Simulation summary

[r2SCAN meta-GGA] MoW4Nb3 (P4mm), (110) face, film thickness 4.5 Å: work function φ = 4.49 eV
[PET-OMAD-S (machine-learned potential)] Ba2P (Fd-3m), (001) face, film thickness 13.1 Å: surface energy σ = 0.23 J/m²
[DFT-LDA] SnAg2MgSe4 (I-4), Ag-site Hg (Hg_Ag) (site 2 of 2), 1-in-8 replacement (remark: doubtful: it includes the strain energy of another functional's geometry): energy of substitution = 0.35 eV
[AK13] Al2In3AsSb4 (Imm2), neutral Sb-on-In antisite defect (Sb_In) (site 3 of 3), 30 atoms/cell: calculated energy gap between occupied and unoccupied states = 0.426 eV
[r2SCAN meta-GGA] Sc3Zr2Co2 (C2/m), (001) surface, 22.3 Å film: work function φ = 2.71 eV
[r2SCAN+D4] Cu3Ag2 (R-3m): mean atomic volume = 13.8 Å3/atom
[SOGGA] Li5PS (P4/mmm), P-site C (C_P), 1-in-8 replacement: total magnetic moment per cell = 0.999 μB, highest spin moment of any atom = 0.242 μB
[r2SCAN meta-GGA] SnSb3Te6, Te-site Se (Se_Te) (site 3 of 6) in a sheet, 1-in-12 replacement: lattice constant a = 4.243 Å, lattice parameter b = 7.404 Å, z_max − z_min of the atomic positions = 7.397 Å, mean dopant-site bond length (CN = 6) = 3.094 Å, relative change in area per atom = -0.890 %
[PET-OMAD-S+D3(BJ) (machine-learned potential)] NbCs2SeCl5 (I4mm): G_VRH = 9.29 GPa, VRH-averaged elastic modulus E = 23.81 GPa, elastic stiffness c11 = 32.75 GPa, elastic stiffness c12 = 8.39 GPa, elastic stiffness c13 = 14.36 GPa, elastic stiffness c33 = 24.37 GPa
[OFR2] GaTi2N (P63/mmc), Ti-site Pb (Pb_Ti), x_Pb = 6.25%: density of states within about 0.4 eV of the Fermi energy = 0.451 states/eV per atom
[HISS] GdTe2 (P4/nmm), (100) surface, 4.4 Å film (remark: doubtful: it includes the strain energy of another functional's geometry): surface energy σ = 0.39 J/m²
[PBEsol+DMFT] WFePt2 (P4/mmm), (110) surface, 5.8 Å film: largest paramagnetic-state d-shell local moment at long times = 2.868 μB, largest instantaneous d-shell magnetic moment = 2.975 μB